Simulation summary

With PBEsol, we obtain for titanium at a Σ13 (431)[-111] symmetrical tilt grain boundary in body-centered cubic molybdenum (0.99 solute atoms per nm²) (remark: the same calculation in r2SCAN missed its lab check; the solute's site lies off the boundary plane) a segregation energy from its most stable site in bulk Mo (negative if bound) (most stable site) of -0.01 eV.